Ni2Ti2GeSi3 (space group Pm) | DFT (PBE) | N(E) within ~0.2 eV of EF 0.626 states/eV per atom
ordered Si0.5Ge0.5 (space group I-4m2) | LAK | N(E) within ~0.2 eV of EF 0.337 states/eV per atom | average band velocity magnitude at EF 13.75 10⁵ m/s
CuGaCsAs2 (space group P-4m2) | MS2 (remark: doubtful) | N(E) within ~0.2 eV of EF 0.199 states/eV per atom
Pt2CoHfSi4 (space group Pm) | DFT (PBE) | N(E) within ~0.2 eV of EF 0.423 states/eV per atom
ordered Sn0.25Si0.75 (space group P3m1), on the lattice of GeSi3 | DFT-LDA | N(E) within ~0.2 eV of EF 0.114 states/eV per atom
NbHf3N4 (space group Cmmm) | DFT (PBE) | N(E) within ~0.2 eV of EF 0.359 states/eV per atom
BiRuY (space group F-43m) | SCAN | N(E) within ~0.2 eV of EF 1.209 states/eV per atom | average band velocity magnitude at EF 3.478 10⁵ m/s | isotropic shear modulus μ (Hill approximation) 37.29 GPa | E_VRH 99.52 GPa | elastic constant C11 169.8 GPa | elastic constant C12 65.27 GPa
In2B2N3As (space group R3m), at 1 GPa | rev-vdW-DF2 | N(E) within ~0.2 eV of EF 0.192 states/eV per atom
Mo5Ta (space group Cmmm), +1% biaxial strain in the (001) plane | DFT (PBE) (remark: doubtful: the average over energy may be far from the value at the Fermi level itself, and can even change the other way) | N(E) within ~0.2 eV of EF 0.541 states/eV per atom
ZnCdSeTe (space group R3m) | LDA (VWN) | N(E) within ~0.2 eV of EF 0.348 states/eV per atom | average band velocity magnitude at EF 5.351 10⁵ m/s
palladium ditelluride (space group P-3m1) | PW91 | N(E) within ~0.2 eV of EF 0.495 states/eV per atom | average band velocity magnitude at EF 6.411 10⁵ m/s
In3AsSb2 (space group P3m1) | revPBE (remark: doubtful) | N(E) within ~0.2 eV of EF 0.032 states/eV per atom
VMoTe4 (space group P-6m2) | DFT-LDA | N(E) within ~0.2 eV of EF 0.461 states/eV per atom | spin polarisation in the vicinity of the Fermi level -11.90 % | highest spin moment of any atom 0.579 Bohr magnetons
CaF2-type platinum dialuminide | PBE+SOC | N(E) within ~0.2 eV of EF 0.396 states/eV per atom | average band velocity magnitude at EF 9.450 10⁵ m/s
bcc lanthanum | DFT (PBEsol) | N(E) within ~0.2 eV of EF 2.814 states/eV per atom | average band velocity magnitude at EF 3.068 10⁵ m/s | E − E_hcp 106.2 meV/atom
Cd3Pd (space group Pm-3m), +1.5% uniaxial strain along [001] | vdW-DF2 | N(E) within ~0.2 eV of EF 0.331 states/eV per atom | average band velocity magnitude at EF 11.54 10⁵ m/s | ΔE vs. the undeformed cell 0.396 meV/atom | uniaxial stress (tension positive) 0.446 GPa
CsCl-type CdLa (space group Pm-3m) | DFT (PBEsol) | N(E) within ~0.2 eV of EF 1.288 states/eV per atom | average band velocity magnitude at EF 3.345 10⁵ m/s | isotropic shear modulus μ (Hill approximation) 18.69 GPa | E_VRH 49.93 GPa | elastic constant C11 59.36 GPa | elastic constant C12 46.30 GPa
CuAlTe2 (space group R-3m) | optB88-vdW | N(E) within ~0.2 eV of EF 0.469 states/eV per atom | average band velocity magnitude at EF 5.365 10⁵ m/s
Heusler Ru2MnSi, +1.5% biaxial strain in the (001) plane | DFT (PBEsol) | N(E) within ~0.2 eV of EF 0.579 states/eV per atom | average band velocity magnitude at EF 2.970 10⁵ m/s | spin polarisation in the vicinity of the Fermi level 94.66 % | highest spin moment of any atom 2.869 Bohr magnetons | ΔE vs. the undeformed cell 7.352 meV/atom | average in-plane stress (σxx + σyy)/2 (tensile > 0) 6.364 GPa
InMg5 (space group P-62m), +0.8% biaxial strain in the (0001) plane | DFT (PBE) (remark: doubtful) | N(E) within ~0.2 eV of EF 0.432 states/eV per atom | ΔE vs. the undeformed cell 0.375 meV/atom
Ni3Pd (space group Cmmm), +1% uniaxial strain along [001], other dimensions held | PW91 | N(E) within ~0.2 eV of EF 1.667 states/eV per atom | spin polarisation in the vicinity of the Fermi level -79.85 % | highest spin moment of any atom 0.772 Bohr magnetons
cadmium germanium phosphide (space group R3m) | r2SCAN+rVV10 | N(E) within ~0.2 eV of EF 0.223 states/eV per atom | average band velocity magnitude at EF 3.494 10⁵ m/s
CrBaSb2 (space group I4/mmm), +1.2% uniaxial strain along [100] | DFT (PBE) | N(E) within ~0.2 eV of EF 0.774 states/eV per atom | highest spin moment of any atom 3.286 Bohr magnetons | ΔE vs. the undeformed cell 0.491 meV/atom | uniaxial stress (tension positive) 0.469 GPa
HfMoTiN3 (space group Imm2), +3% biaxial strain in the (001) plane, other dimensions held | DFT (PBE) | N(E) within ~0.2 eV of EF 0.452 states/eV per atom | ΔE vs. the undeformed cell 35.80 meV/atom | average in-plane stress (σxx + σyy)/2 (tensile > 0) 17.17 GPa
NiCoIrNb (space group Pmmm) | DFT (r2SCAN) | N(E) within ~0.2 eV of EF 0.343 states/eV per atom | average band velocity magnitude at EF 4.303 10⁵ m/s | spin polarisation in the vicinity of the Fermi level -42.29 % | highest spin moment of any atom 1.164 Bohr magnetons
CoFe3B4 (space group Pm) | r2SCAN+rVV10 | N(E) within ~0.2 eV of EF 0.577 states/eV per atom | spin polarisation in the vicinity of the Fermi level -28.36 % | highest spin moment of any atom 2.084 Bohr magnetons
GaBNSb (space group P-6m2) | PBE+D3(BJ) (remark: doubtful) | N(E) within ~0.2 eV of EF 0.020 states/eV per atom
ordered In0.8Ga0.2Bi (space group R3m), +1.5% biaxial strain in the (0001) plane | PBE+D3(BJ) (remark: doubtful) | N(E) within ~0.2 eV of EF 0.117 states/eV per atom
InPt5P (space group P4/mmm), -1% biaxial strain in the (110) plane | DFT (PBE) | N(E) within ~0.2 eV of EF 0.183 states/eV per atom | ΔE vs. the undeformed cell 3.931 meV/atom | average in-plane stress (σxx + σyy)/2 (tensile > 0) -3.913 GPa
MoSiC2 (space group P3m1), +1.5% biaxial strain in the (0001) plane, other dimensions held | DFT (PBEsol) | N(E) within ~0.2 eV of EF 0.448 states/eV per atom
copper gallium oxide (space group P3m1) | LDA+U | N(E) within ~0.2 eV of EF 0.289 states/eV per atom | average band velocity magnitude at EF 1.564 10⁵ m/s | spin polarisation in the vicinity of the Fermi level -38.29 % | highest spin moment of any atom 0.108 Bohr magnetons
SnInCuAu2 (space group P3m1), -4.5% biaxial strain in the (11-20) plane, other dimensions held | DFT (r2SCAN) | N(E) within ~0.2 eV of EF 0.259 states/eV per atom | ΔE vs. the undeformed cell 58.09 meV/atom | average in-plane stress (σxx + σyy)/2 (tensile > 0) -11.91 GPa